Calculated properties

Task: estimate the result of a mean-field microkinetic model on r²SCAN+rVV10//rev-vdW-DF2 (worse than guessing on published processes) for atomic layer deposition (thermal) of ruthenium on Ru(0001) from Ru(hfac)2(CO)2 and then B2H6 (doses: 10 Pa for 2 s then 100 Pa for 10 s, with 5 s purges, hfac: hexafluoroacetylacetonate) (remark: this model missed its lab check; the model has no sink for the precursor's carbon, so any that stays limits growth; no growth of Ru, with solid B6O favoured; that may be false, as this functional puts deposition too far uphill).
Answer: net areal density of Ru atoms added per cycle at 100 °C 0.00 atoms/nm²